Computed values

[PBEsol] CeRhIn5 [P4/mmm], -2.4% biaxial strain in the (001) plane: calculated band gap = 0.00 eV [observed: unstrained CeRhIn5 (P4/mmm): band gap 0 eV (a metal, no gap)]
[PBE+D3] A7 Sb, +2% (0001) biaxial strain, out-of-plane dimension fixed: lowest zone-centre optic mode frequency (negative when imaginary) = 93.48 cm-1